DFT results

NbTe3, Ta substituting for Nb in a sheet, 1 in 8 by DFT (PBEsol) → substitution energy E_sub 0.3 eV
TaSn2PtSe8 (space group P3m1, no. 156) by rVV10 → N(E) within ~0.4 eV of E_F 0.287 states/eV per atom
Ti2Se3 (space group P21/m), (010) surface, 7.0 Å film by DFT (r2SCAN) → mean nearest-neighbour distance 2.433 Å, film thickness measured between the outermost atomic centers 6.265 Å, minimum distance between any two atoms 2.355 Å
Co2Al3 (space group I4/mmm, no. 139), (101) surface plane, 8.6 Å thick layer by HISS (remark: doubtful) → E_vac − E_F 4.2 eV